DFT results

| Compound | System | Method | Remark | Result |
|---|---|---|---|---|
| homogeneous gas reaction B(CH3)3 + H → B(CH2)(CH3)2 + H2 (abstraction by H) | - | PW6B95-D3(BJ)//ωB97X-D3(BJ) | - | reaction enthalpy ΔH_r (298 K) -32.4 kJ/mol |
| gas-phase reaction Bi(OiPr)3 → Bi(OH)(OiPr)2 + propene | - | r²SCAN-D4//PBE0-D3(BJ) | not checked against measurements | ΔrH(298 K) 64.0 kJ/mol |
| gas-phase ligand-exchange reaction In(CH3)3 + AlCl3 → In(CH3)2Cl + Al(CH3)Cl2 | - | PBE0-D3(BJ)//ωB97X-D3(BJ) | not checked against measurements | reaction enthalpy ΔH_r (298 K) -28.5 kJ/mol |
| gas-phase oxygen transfer MoCp2 + N2O → MoOCp2 + N2 | - | ωB97M-V//ωB97X-D3(BJ) | this method missed its lab check on transition metals' reaction enthalpies | reaction enthalpy ΔH_r (298 K) -352.6 kJ/mol; Gibbs free energy of the products relative to the reactants at 100 °C and 1 bar -347.0 kJ/mol; Gibbs free energy of the products relative to the reactants at 200 °C and 1 bar -346.1 kJ/mol; Gibbs free energy of the products relative to the reactants at 300 °C and 1 bar -345.3 kJ/mol; Gibbs free energy of the products relative to the reactants at 400 °C and 1 bar -344.7 kJ/mol |
| the gas-phase reaction WOF → WF + O | - | ωB97M(2)//PBE0-D3(BJ) | not checked against measurements | heat of reaction, ΔH, at 298 K 765.3 kJ/mol |
| gas-phase reaction RuCpEt(CO)2 + H2 → RuCpH(CO)2 + C2H6 | - | ωB97M-V//PBE0-D3(BJ) | not checked against measurements | ΔrH(298 K) -84.3 kJ/mol; Gibbs free energy of reaction at 298 K and 1 bar -94 kJ/mol; Gibbs free energy of reaction at 500 K and 1 bar -101 kJ/mol; Gibbs free energy of reaction at 700 K and 1 bar -107 kJ/mol |
| gas-phase SiH2Cl2 activation by Ru(C6H6) through oxidative addition to yield Ru(SiH2Cl)(C6H6)Cl | - | r²SCAN-D4//ωB97X-D3(BJ) (ωB97X-V for some structures) | the same calculation in ωB97M-V missed its lab check on transition metals' reaction enthalpies | reaction enthalpy ΔH_r (298 K) -221.7 kJ/mol |
| gas-phase reaction Ti(N(CH3)2)4 → Ti(CH3NCH2)(N(CH3)2)2 + HN(CH3)2 | - | r²SCAN-D4//PBE0-D3(BJ) | not checked against measurements | heat of reaction, ΔH, at 298 K 212.1 kJ/mol |
| gas-phase reaction SiH3(iPr) → SiH4 + propene | - | CCSD(T)//PBE0-D3(BJ) | not checked against measurements | ΔrH(298 K) 104.9 kJ/mol |
| the gas-phase reaction SiH3Cl + HF → SiH3F + HCl | - | ωB97M(2)//PBE0-D3(BJ) | - | ΔrH(298 K) -37.4 kJ/mol |
| gas-phase reaction Si(NMe2)4 + HF → SiF(NMe2)3 + HNMe2 | - | CCSD(T)//PBE0-D3(BJ) | not checked against measurements | ΔrH(298 K) -89.3 kJ/mol |
| gas-phase reaction CHF3 → CF2 + HF | - | optB88-vdW//PBE0-D3(BJ) | not checked against measurements | heat of reaction, ΔH, at 298 K 231.2 kJ/mol |
| gas-phase reaction Se(OiPr)2 + NH3 → Se(NH2)(OiPr) + iPrOH | - | ωB97M-V//PBE0-D3(BJ) | not checked against measurements | ΔrH(298 K) -1.0 kJ/mol; Gibbs free energy of reaction at 298 K and 1 bar -13 kJ/mol; Gibbs free energy of reaction at 500 K and 1 bar -23 kJ/mol; Gibbs free energy of reaction at 700 K and 1 bar -33 kJ/mol |
| gas-phase reaction MoOCl4 + SiH(OSiH3)3 → MoH(O)Cl3 + SiCl(OSiH3)3 | second reactant: a molecular model of a hydride; surface modeled: silica | CCSD(T)//ωB97X-D3(BJ) | not checked against measurements | reaction enthalpy ΔH_r (298 K) -55.9 kJ/mol |
| gas-phase reaction SnMe3(NHtBu) → SnMe3(NH2) + Me2C=CH2 | - | PBE0-D3(BJ) | not checked against measurements | ΔrH(298 K) 68.8 kJ/mol; ΔrS(298 K, 1 bar) 192 J/(mol K) |
| gas-phase reaction C2H4 → CH2CH + H | - | PBE0-D3(BJ) | - | heat of reaction, ΔH, at 298 K 447.1 kJ/mol; entropy change of the reaction at 298 K and 1 bar 129 J/(mol K) |
| vapor-phase SiH4 addition to MoO2Br2 producing MoO(SiH3)(OH)Br2 | - | r²SCAN-D4//ωB97X-D3(BJ) | not checked against measurements | reaction enthalpy ΔH_r (298 K) 52.9 kJ/mol |
| gas-phase ligand-exchange reaction WOCl4 + SiH2Cl2 → WH(O)Cl3 + SiHCl3 | - | PBE0-D3(BJ)//ωB97X-D3(BJ) | not checked against measurements | reaction enthalpy ΔH_r (298 K) -16.1 kJ/mol |
| the gas-phase protolysis MoCl4 + N2H4 → Mo(NH2NH)Cl3 + HCl | - | PBE0-D3(BJ)//ωB97X-D3(BJ) | the same calculation in ωB97M-V missed its lab check on transition metals' reaction enthalpies | reaction enthalpy ΔH_r (298 K) -9.5 kJ/mol |
| gas-phase reaction Ti(NEt2)4 → TiH(NEt2)3 + EtN=CHMe | - | ωB97M-V//PBE0-D3(BJ) | not checked against measurements | ΔrH(298 K) 156.6 kJ/mol; Gibbs free energy of reaction at 298 K and 1 bar 98 kJ/mol; Gibbs free energy of reaction at 500 K and 1 bar 56 kJ/mol; Gibbs free energy of reaction at 700 K and 1 bar 15 kJ/mol |
| gas-phase reaction Al(CH3CH(CH2)CH3)Br2 → Al(CH3CHCH2)Br2 + CH3 | - | r²SCAN+rVV10//PBE0-D3(BJ) | not checked against measurements | heat of reaction, ΔH, at 298 K 290.8 kJ/mol |
| gas-phase reaction Sb(vinyl)3 → SbH(vinyl)2 + C2H2 | - | PBE0-D3(BJ) | not checked against measurements | ΔrH(298 K) 177.5 kJ/mol; ΔrS(298 K, 1 bar) 144 J/(mol K) |
| the gas-phase reaction Ta(NEtMe)5 + HF → TaF(NEtMe)4 + HNEtMe | - | ωB97M-V//PBE0-D3(BJ) | not checked against measurements | ΔrH(298 K) -118.2 kJ/mol; Gibbs free energy of reaction at 298 K and 1 bar -138 kJ/mol; Gibbs free energy of reaction at 500 K and 1 bar -150 kJ/mol; Gibbs free energy of reaction at 700 K and 1 bar -162 kJ/mol |
| gas-phase reaction HCl → Cl + H | - | CCSD(T)//PBE0-D3(BJ) | not checked against measurements | heat of reaction, ΔH, at 298 K 426.8 kJ/mol |